Calculated properties

r²SCAN run on TiTa2Nb2N5 (titanium tantalum niobium nitride) (I4/mmm) (remark: doubtful) finished: density of states N(E) averaged over approximately EF ± 0.2 eV = 0.407 states/eV per atom
GGA-PBEsol run on Sr2ZrRuO6 (strontium zirconium ruthenium oxide) (I4/m), fixed Sr2HfZrO6 cell finished: density of states N(E) averaged over approximately EF ± 0.2 eV = 0.274 states/eV per atom, spin polarization ratio near the Fermi energy = -95.34 %, maximum local spin moment = 1.398 μB
GGA-PBE run on A15 V3Ga (Pm-3n), +3.38% shear strain between [110] and [001] finished: density of states N(E) averaged over approximately EF ± 0.2 eV = 1.747 states/eV per atom
rev-vdW-DF2 run on ordered SnS0.5Se0.25Te0.25 (Pm), fixed Ge4S2SeTe cell finished: density of states N(E) averaged over approximately EF ± 0.2 eV = 0.083 states/eV per atom
WC run on intermetallic Ag2Cu3NiSn2 (Pm), biaxially strained by -3% in the (100) plane finished: density of states N(E) averaged over approximately EF ± 0.2 eV = 0.359 states/eV per atom
rev-vdW-DF2 run on NaAlSi (sodium aluminum silicide) (P4/nmm) finished: density of states N(E) averaged over approximately EF ± 0.2 eV = 0.152 states/eV per atom
r²SCAN+rVV10 run on Pt2CuAl (P4/mmm), +1.2% uniaxial strain along [001] finished: density of states N(E) averaged over approximately EF ± 0.2 eV = 0.196 states/eV per atom, ⟨vF⟩ = 6.069 10⁵ m/s
optB88-vdW run on Ge2C3 (R3m), biaxially strained by -3% in the (0001) plane (remark: doubtful) finished: density of states N(E) averaged over approximately EF ± 0.2 eV = 0.145 states/eV per atom